PBE0-D3(BJ)//ωB97X-D3(BJ) run on gas-phase dissociative electron attachment e⁻ + Pt(MeCp) → Pt⁻ + MeCp (remark: not checked against measurements) finished: reaction threshold energy from thermochemistry at 0 K = 0.73 eV